{"compound": "Ba3Pd8Bi", "space_group": "R3m", "method": "DFT (r2SCAN)", "mean Bader basin volume (Ba) [Å³]": 23.0, "mean Bader basin volume (Pd) [Å³]": 20.1, "mean Bader basin volume (Bi) [Å³]": 25.6}
{"compound": "AuPd2Ge4", "space_group": "#166", "method": "DFT (r2SCAN)", "interband ε2 (3 eV)": 11, "interband ε2 (5 eV)": 6.2}
{"compound": "Bi2Sn3Ba2", "space_group": "#12", "method": "r2SCAN+rVV10", "resistivity times mean free path along worst axis [×10⁻¹⁶ Ω m²]": 65.5}
{"compound": "Al3Nb2Hf4C3", "space_group": "#15", "method": "DFT (r2SCAN)", "plasma frequency [eV]": 2.87, "rms Fermi velocity [×10⁵ m/s]": 3.92, "resistivity times mean free path [×10⁻¹⁶ Ω m²]": 25.4, "lowest plasma frequency [eV]": 2.65, "highest plasma frequency [eV]": 3.04, "resistivity times mean free path along best axis [×10⁻¹⁶ Ω m²]": 23.6}
{"compound": "Sc2NbFe9", "space_group": "R-3m", "method": "DFT (r2SCAN)", "electrons per atom (filled shells, Sc 3d)": 2.0, "band centre from the Fermi level (filled shells, Sc 3d) [eV]": -1.68, "electrons per atom (filled shells, Nb 4d)": 4.2, "band centre from the Fermi level (filled shells, Nb 4d) [eV]": -2.47, "electrons per atom (filled shells, Fe 3d)": 6.8, "band centre from the Fermi level (filled shells, Fe 3d) [eV]": -2.36}
{"compound": "Cu5Ge", "space_group": "#12", "method": "DFT (r2SCAN)", "permittivity at 633 nm (ε1)": -11, "permittivity at 633 nm (ε2)": 12}
{"compound": "NbNiAl", "space_group": "I4mm", "method": "DFT (r2SCAN)", "reflectance (450 nm) [%]": 53, "reflectance (550 nm) [%]": 50, "reflectance (633 nm) [%]": 50, "reflectance (650 nm) [%]": 50}
{"compound": "Sr3Te2S", "space_group": "#164", "method": "r2SCAN+rVV10", "formation energy [eV per atom]": -2.15}
{"compound": "AuAg2La3", "space_group": "#123", "method": "DFT (r2SCAN)", "interband ε2 (0.5 eV)": 35, "interband ε2 (0.75 eV)": 28, "interband ε2 (1 eV)": 22, "interband ε2 (1.25 eV)": 18, "interband ε2 (1.5 eV)": 15, "interband ε2 (2 eV)": 14}
{"compound": "Nb3ZrB4", "space_group": "#25", "method": "DFT (r2SCAN)", "plasma frequency [eV]": 3.60, "rms Fermi velocity [×10⁵ m/s]": 4.92, "resistivity times mean free path [×10⁻¹⁶ Ω m²]": 19.9, "lowest plasma frequency [eV]": 2.80, "highest plasma frequency [eV]": 4.46, "resistivity times mean free path along best axis [×10⁻¹⁶ Ω m²]": 13.7}
{"compound": "Mo2CrKO8", "space_group": "#164", "method": "r2SCAN+U", "distance to the next valence band of its spin [eV]": 0.05}
{"compound": "InCo2Ti3", "space_group": "#123", "method": "DFT (r2SCAN)", "electrons per atom (filled shells, Ti 3d)": 2.9, "band centre from the Fermi level (filled shells, Ti 3d) [eV]": -1.87, "electrons per atom (filled shells, Co 3d)": 7.8, "band centre from the Fermi level (filled shells, Co 3d) [eV]": -2.47, "electrons per atom (filled shells, In 5s)": 1.1, "band centre from the Fermi level (filled shells, In 5s) [eV]": -6.20}
{"compound": "Sn4Ag4Ca3", "space_group": "#71", "method": "DFT (r2SCAN)", "unscreened plasma energy of free electrons [eV]": 4.60, "least unscreened plasma energy over polarisations [eV]": 2.10, "lowest plasmon [eV]": 11.55, "plasmonic quality −ε1/ε2 at 633 nm": 0.04, "sunlight absorbed by an opaque piece [%]": 41, "daylight through a 10 nm film [%]": 28}
{"compound": "YCr2Si2C", "space_group": "P4/mmm", "method": "DFT (r2SCAN)", "resistivity times mean free path along worst axis [×10⁻¹⁶ Ω m²]": 33.9}
{"compound": "Co3Na2Cl8", "space_group": "#166", "method": "r2SCAN+U shifted to the HSE06 gap", "refractive index at long wavelengths": 1.74, "electronic permittivity": 3.04, "refractive index at 589 nm": 1.77, "birefringence at long wavelengths": 0.025, "birefringence at 589 nm": 0.027, "Abbe number": 37}
{"compound": "Cr2Pd9Pt", "space_group": "P4/mmm", "method": "DFT (r2SCAN)", "states at Fermi level with spin-orbit coupling [per eV per atom]": 1.38}